DFT results

According to DFT (r2SCAN), the (110) surface of Sc4GeTe4 in C2/m, no. 12 (11.3 Å thick layer) has an avg. NN distance r_NN of 2.732 Å, an extent of the slab's atomic coordinates along the surface normal of 11.44 Å and a shortest interatomic contact of 2.521 Å.

At the DFT (LDA) level, a Be dopant on a Sn site (Be_Sn) in IrSn2 in Fm-3m, no. 225 (dopant: Be, 12.5%) shows an average DOS within approximately ±0.4 eV of the Fermi level of 0.481 states/eV per atom.

At the DFT-PBEsol level, a Ti dopant on a Hf site (Ti_Hf) in HfTaV2Ge2 in P4mm, no. 99 (1 in every 4 substituted) shows a substitution energy of 0.14 eV.

According to DFT (r2SCAN), Mo substituting for Sb (site 2 of 2) in hexagonal GeSb4Te7 in P-3m1 (1 in 12) has a total spin magnetic moment of the cell of 3 μB and a maximum local spin moment of 2.330 μB.